Calculated properties

Within PBEsol, C diffusion in bulk Mo (remark: the same calculation in r2SCAN missed its lab check) is found to have a diffusion barrier of interstitial C of 1.33 eV. C diffusion along the coincidence interface between Cu (111) and the N-terminated (0001) face of WC-type TaN (domain-matched at 4:3 surface unit cells, 30° twist, TaN carrying strains of -0.6% and -0.6%) was studied in PBEsol (remark: the same calculation in r2SCAN missed its lab check; an idealized interface), where its E_m(C_i) along [-101] equals 1.11 eV and its E_m(C_i) along [1-21] equals 1.11 eV. Within r2SCAN, C diffusion along the coincidence interface of Ru(0001) with N-terminated WC-type TaN(0001) (domain-matched at 16:13 surface unit cells, 13.9° twist, TaN carrying strains of 2.2% and 2.2%) (remark: this method missed its lab check; an idealized interface) is found to have an E_m(C_i) along [2-1-10] of 1.59 eV and an E_m(C_i) along [01-10] of 1.59 eV. Within r2SCAN, C diffusion along the Σ3 (111)[1-10] symmetric tilt grain boundary in bcc Ta (remark: this method missed its lab check) is found to have an E_m(C_i) along [1-10] of 2.33 eV and an E_m(C_i) along [11-2] of 2.33 eV.